Simulation summary

Formula; Space group; Theory; Result
AmAt3; R-3; r2SCAN+rVV10; "magnitude of the Am spin magnetic moment with spin-orbit coupling 6.11 μB; net spin magnetisation including spin-orbit coupling 6.08 μB per formula unit"
triclinic Cl5 Co1 Cu1 Tl1; P1; r2SCAN+U+rVV10; "magnitude of the Cu spin magnetic moment with spin-orbit coupling 0.54 μB; magnitude of the Co spin magnetic moment with spin-orbit coupling 2.56 μB"
TlNpSe2F; P21/m; r2SCAN+rVV10; magnitude of the Np spin magnetic moment with spin-orbit coupling 2.40 μB
rhombohedral Co1 O8 Pt3; R-3m; r2SCAN+rVV10; magnitude of the Co spin magnetic moment with spin-orbit coupling 0.68 μB
Li3USn2Se6; C2/m; DFT (r2SCAN); magnitude of the U spin magnetic moment with spin-orbit coupling 1.26 μB
rhombohedral Bi1 Gd3 O14 Sn4; R-3m; DFT (r2SCAN); "magnitude of the Gd spin magnetic moment with spin-orbit coupling 6.82 μB; net spin magnetisation including spin-orbit coupling 6.97 μB per formula unit"
NaPb2PuCl8; P2/m; r2SCAN+U; "magnitude of the Pu spin magnetic moment with spin-orbit coupling 4.56 μB; net spin magnetisation including spin-orbit coupling 4.85 μB per formula unit"
hexagonal Cr3 In1 Te3; P63/m; DFT (r2SCAN); magnitude of the Cr spin magnetic moment with spin-orbit coupling 3.47 μB
monoclinic Br6 K2 Na1 Pu1; P21/c; r2SCAN+U; "magnitude of the Pu spin magnetic moment with spin-orbit coupling 4.64 μB; net spin magnetisation including spin-orbit coupling 4.85 μB per formula unit"
trigonal Cs1 I6 Li1 Tc1; P312; r2SCAN+rVV10; magnitude of the Tc spin magnetic moment with spin-orbit coupling 2.31 μB
triclinic Au2 F8 Mn1; P-1; r2SCAN+U+rVV10; "magnitude of the Mn spin magnetic moment with spin-orbit coupling 3.17 μB; magnitude of the Au spin magnetic moment with spin-orbit coupling 0.25 μB"
tetragonal O7 Rb2 Sr1 U2; I4/mmm; r2SCAN+U; magnitude of the U spin magnetic moment with spin-orbit coupling 0.80 μB
monoclinic Am1 O6 Sr2 Ta1; P21/c; DFT (r2SCAN); "magnitude of the Am spin magnetic moment with spin-orbit coupling 5.17 μB; net spin magnetisation including spin-orbit coupling 5.83 μB per formula unit"
monoclinic O6 Pu1 Tl1 V1; C2; r2SCAN+U; "magnitude of the Pu spin magnetic moment with spin-orbit coupling 1.54 μB; net spin magnetisation including spin-orbit coupling 1.88 μB per formula unit"
tetragonal Br5 Cs2 Se1 U1; I4mm; r2SCAN+U; "magnitude of the U spin magnetic moment with spin-orbit coupling 1.19 μB; magnitude of the Se spin magnetic moment with spin-orbit coupling 0.12 μB"
monoclinic Cl8 Mn1 Pb2 Tl1; P2/m; r2SCAN+U+rVV10; "magnitude of the Tl spin magnetic moment with spin-orbit coupling 0.25 μB; magnitude of the Mn spin magnetic moment with spin-orbit coupling 4.48 μB"
tetragonal Mg4 Ni1 Pt5; P4/mmm; DFT (r2SCAN); "magnitude of the Ni spin magnetic moment with spin-orbit coupling 1.02 μB; net spin magnetisation including spin-orbit coupling 1.35 μB per formula unit"
Li2Y2USe6; C2/m; r2SCAN+rVV10; magnitude of the U spin magnetic moment with spin-orbit coupling 1.85 μB
orthorhombic Ir1 Mn2; Pnma; DFT (r2SCAN); magnitude of the Mn spin magnetic moment with spin-orbit coupling 3.64 μB
monoclinic Cs2 Np1 Pa1 S4; P2/m; r2SCAN+rVV10; "magnitude of the Pa spin magnetic moment with spin-orbit coupling 1.02 μB; magnitude of the Np spin magnetic moment with spin-orbit coupling 3.57 μB"
cubic Mn1 Te4 Zn3; P-43m; r2SCAN+rVV10; magnitude of the Mn spin magnetic moment with spin-orbit coupling 4.34 μB
orthorhombic As1 H2 Pu1 Ru1; Cmcm; DFT (r2SCAN); "magnitude of the Pu spin magnetic moment with spin-orbit coupling 4.19 μB; net spin magnetisation including spin-orbit coupling 5.11 μB per formula unit"
orthorhombic Am1 Ba1 Cu1 Se3; Cmcm; r2SCAN+rVV10; "magnitude of the Am spin magnetic moment with spin-orbit coupling 5.79 μB; net spin magnetisation including spin-orbit coupling 5.86 μB per formula unit"
HfZr2Co2; P4/mbm; DFT (r2SCAN); magnitude of the Co spin magnetic moment with spin-orbit coupling 1.15 μB